Computed values

## Sc4BBi2 (space group I4/mmm), (001) surface, 22.4 Å film
r2SCAN results
vacuum work function: 2.9 eV

## Ta₆Nb intermetallic, slab model of the (100) surface, about 10 Å thick ({210} on the underlying cubic axes), with V for the outermost Ta
HSE06 results
vacuum work function: 4.2 eV

## HfPd₂Ag intermetallic (space group P4/mmm), (110) surface plane, 4.8 Å film
PBEsol results
vacuum work function: 4.3 eV

## Hf4NiAl (space group P4/mcc), (101) surface, 8.1 Å film
PBEsol results
vacuum work function: 3.8 eV